orthorhombic silicon(IV) oxide (SiO2) in #46, N_O defect (site 3 of 3), dopant: N, 6.25% by GGA-PBE -> net spin moment of the cell 1 μB, largest spin moment on one atom 0.533 μB
HfZr2TiN4 in P4/mmm, W substituting for Zr, 25% W by GGA-PBE -> density of states within about 0.4 eV of the Fermi level 0.391 states/eV per atom
tetragonal carborundum (SiC) in #119, P_C defect, doped at 1 in 16, biaxially strained by +1% in the (001) plane by LDA (remark: doubtful) -> net spin moment of the cell 0.010 μB, largest spin moment on one atom 0.000 μB
Heusler LiNi2Sn, (110) face, 10.6-Å-thick slab by LDA -> density of states within about 0.2 eV of the Fermi level 0.658 states/eV per atom